Calculated properties

| Compound | System | Method | Remark | Specific resistance of one spin channel alone (spin up) [fΩ m²] | Specific resistance of one spin channel alone (spin down) [fΩ m²] |
|---|---|---|---|---|---|
| fcc Ir Σ7(321)[-111] symmetric tilt GB with Co solute | substituting for Ir, 3.62 solute atoms per nm² | PBEsol + Landauer transport | the same calculation in r2SCAN missed its lab check on pure metals' clean boundaries; what a magnetic solute adds depends strongly on the functional; may not be converged | 1.65 | 1.53 |
| (33-65) twin boundary of TaN with the WC structure | - | PBEsol + Landauer transport | the same calculation in r2SCAN missed its lab check on pure metals' clean boundaries; a lower structure may exist; sensitive to the cell, as the crystal has few channels; its magnetic state is unsure | 92.3 | 92.3 |
| Mo at the Σ5 (210)[001] symmetric tilt grain boundary in fcc Cu | substituting for Cu, 1.17 solute atoms per nm² | r2SCAN + Landauer transport | this method missed its lab check on pure metals' clean boundaries; what a magnetic solute adds depends strongly on the functional; the functionals differ on the solute's moment; may not be converged | 0.804 | 0.788 |
| Mn-for-Si substitution at the (101) twin boundary of MnP-structure NiSi | 1.98 solute atoms per nm² | r2SCAN + Landauer transport | this method missed its lab check on pure metals' clean boundaries; a lower structure may exist; what a magnetic solute adds depends strongly on the functional; may not be converged | 4.82 | 5.02 |